Computed values

orthorhombic Ta₃MoAu₂ in #38 by DFT (PBEsol) (remark: doubtful: the cell and its end members may not have kept one structure) => alloy formation enthalpy from the Fmmm parent compounds Ta₂Au and Mo₂Au -34.19 meV/atom